HSE06@PBE run on Li₇TaO₆ (R3, #146), in the unit cell of Li₇BiO₆ finished: calculated direct gap Eg,dir = 6.491 eV
HSE06@PBE run on In4Se3S (P3m1) finished: calculated direct gap Eg,dir = 1.024 eV